Simulation summary

ωB97M-V//ωB97X-D3(BJ) predicts that the gas-phase dissociation CF3OCF3⁻ (in loosely held pieces) → CF3OCF2 + F⁻ (parent molecule: bis(trifluoromethyl) ether) (remark: not checked against measurements) has a dissociation energy D_0 of 2.27 eV.
PBEsol on rescaled r2SCAN geometries predicts that a freestanding 0.94 nm (111) film of cubic Al$_{3}$Sc (scandium trialuminide) in Pm$\bar{3}$m (4 atomic layers, 300 K, current along [10-1]) (remark: not checked against measurements) has a width-normalized ballistic conductance at ΔE$_{F}$ = -0.2 eV of 4.74 G₀/nm, a width-normalized ballistic conductance at ΔE$_{F}$ = -0.1 eV of 5.48 G₀/nm, a width-normalized ballistic conductance at ΔE$_{F}$ = +0.1 eV of 5.45 G₀/nm and a width-normalized ballistic conductance at ΔE$_{F}$ = +0.2 eV of 4.82 G₀/nm.
r2SCAN-D4//ωB97X-D3(BJ) gives the gas-phase reaction e + RuF2Cl2 → RuFCl2 + F⁺ + 2e (remark: not checked against measurements; a ground state's spin is unsure) a 0 K thermochemical limit for the reaction of 20.92 eV.
transition-state theory on ωB97M-V//r2SCAN+rVV10 predicts that the reaction [C4H12NSi]* + Ru(tmm)(CO)3 → [C4H12NSi]Ru(tmm)(CO)2* + CO (Ru(tmm)(CO)3 = tricarbonyl(trimethylenemethane)ruthenium) at a full inhibitor layer of bis(dimethylamino)dimethylsilane (bound by SiMe2(NMe2)2 + H* → SiC4H12N* + C2H7N; 1.8 per nm²) on amorphous Al2O3 with 7.2 OH per nm² (1.11 nm² cell, gas at 10 Pa) (remark: not checked against measurements; an unconfirmed saddle; one patch of a glass that a learned potential made; the slab has a lower form; with estimated vibrations) has a log10 of the net turnover frequency in s⁻¹ at 150 °C, neglecting competing reactions of -18.2, a log10 of the net turnover frequency in s⁻¹ at 250 °C, neglecting competing reactions of -15.0 and a log10 of the net turnover frequency in s⁻¹ at 350 °C, neglecting competing reactions of -12.9.
DFT-HSE06 gives a native C interstitial (C$_{i}$) in 4H-silicon carbide (4H polytype, charge 0, spin 1, about Cs symmetry, nucleus: Si with 4 C at 1.78 to 1.88 Å, 2.56 Å from the atom with the most spin) a local spin population from Voronoi analysis of 0.077 electrons, a site-projected net spin of s character (PAW sphere) of 0.010 electrons, an atomic p spin population ρ$_{p}$ (PAW sphere) of 0.016 electrons and a d-projected spin magnetization within the atom's PAW sphere of 0.025 electrons.
DFT (LDA) predicts that tetragonal (P42/nmc) ZrO2 with Ga on 6.25% of the cation sites and compensating vacancies on 1.56% of the O sites (stress-free, one quasi-random Zr30Ga2O63 cell) (remark: not checked against measurements) has a mean optical dielectric constant of 5.50.
scalar-relativistic ωB97M-V gives an isolated pair of neutral C and Xe atoms (lowest electronic state found, classical scattering by the repulsive part of the potential, by centre-of-mass energy) (remark: not checked against measurements) an elastic momentum-transfer cross section Q$_{m}$ at 100 eV of 3.19 Å², an elastic momentum-transfer cross section Q$_{m}$ at 300 eV of 1.76 Å², an elastic momentum-transfer cross section Q$_{m}$ at 1000 eV of 0.813 Å² and an elastic momentum-transfer cross section Q$_{m}$ at 3000 eV of 0.349 Å².
optB88-vdW//r2SCAN+rVV10 gives methanesulfonic acid adsorbed on bare TiN(100) (1.16 nm² cell) (remark: not checked against measurements) a molecular adsorption energy (negative if bound) of -0.92 eV.
DFT-r2SCAN predicts that an ordered alloy with Al on 1 of 2 Ga sites in GaN in P63mc (wurtzite structure, neutral GaAlN2 cell of symmetry P3m1, Al fills whole (0001) planes, in tension along [0001], other stresses relaxed) has an elastic strain energy per atom under a tensile strain of 15% of 238.8 meV per atom, an elastic strain energy per atom under a tensile strain of 16.2% of 270.1 meV per atom and an elastic strain energy per atom under a tensile strain of 17.5% of 299.9 meV per atom.
rev-vdW-DF2 predicts that a parallel bilayer of BN sliding from Ab Bc to Ab Ca stacking (under a vertical pressure of 1 GPa, sites lettered from the bottom, anions in capitals) (remark: not checked against measurements) has a lattice parameter fixed to that of the isolated monolayer of 2.509 Å, a change in the electrostatic potential rise from the vacuum below to the vacuum above of -329.8 mV, an out-of-plane 2D switchable polarisation (magnitude of ΔP$_{z}$/2) of 1.460 pC/m, a second-order 2D elastic constant C$_{11}$ of a single sheet of 290.0 N/m and a second-order 2D elastic constant C$_{12}$ of a single sheet of 63.8 N/m.
LAK on r2SCAN geometries gives an O atom (bonded to 2 In and 1 Ga; 3.19 Å from the defect) at an O vacancy (charge 0; the missing O was bonded to 1 In and 2 Ga; nearest metals In at 1.6 Å, Ga at 1.7 Å, Ga at 2.1 Å, Ga at 3.5 Å and Ga at 3.7 Å) in amorphous In-Ga-Zn oxide (In:Ga:Zn = 1:2:1) (remark: such values missed their lab check; a learned potential made the glass) a ¹⁷O C_Q of 3.66 MHz.
r2SCAN+rVV10 predicts that an unsupported 6-cation-layer (010) slab cleaved from ferroelectric o-ZrO$_{2}$ (Pca21) (polar axis c, with 4 H2O taken up on each face per 27 Å² cell) (remark: not checked against measurements; some molecules are loosely bound and turn easily; sensitive to the arrangement of H) has an average Bader charge per cation in cation layer 1 from the higher-E$_{vac}$ surface of 2.69 e, an average Bader charge per cation in cation layer 2 from the higher-E$_{vac}$ surface of 2.68 e, an average Bader charge per cation in cation layer 3 from the higher-E$_{vac}$ surface of 2.68 e, an average Bader charge per cation in cation layer 4 from the higher-E$_{vac}$ surface of 2.68 e, an average Bader charge per cation in cation layer 5 from the higher-E$_{vac}$ surface of 2.68 e and an average Bader charge per cation in cation layer 6 from the higher-E$_{vac}$ surface of 2.71 e.